DFT results

r2SCAN run on K2CaWO2(PO4)2 (C2) finished: mass density = 3.51 g cm⁻³, ΔE vs. competing phases = 8 meV per atom, cohesive energy of the solid = 5.56 eV atom⁻¹
HSE06 run on Ba2CuO4Sc (P4/mmm) finished: theoretical band-gap energy = 3.5 eV
RPA, on RPBE's structures run on Hf (111) (Fm-3m), sites: 1 finished: adsorption energy ΔE_ads of S at the random-phase approximation (RPA) level = -3.45 eV
r2SCAN (on a learned potential's structures, which DFT didn't relax again where its forces were small, with any size correction from that potential's own relaxations) run on zircon O4ScV finished: hydrogen interstitial migration energy along the most favorable pathway = 0.426 eV